## HfV4CN4 in #160
MACE-MPA-0 (machine-learned potential) results
stiffness matrix element C44: 113.8 GPa
polycrystalline Poisson's ratio ν (Hill average): 0.311
longitudinal wave speed cL in a polycrystal: 7.062 km s⁻¹
aggregate shear-wave velocity VS: 3.700 km s⁻¹
Debye temperature from elastic constants: 583.6 K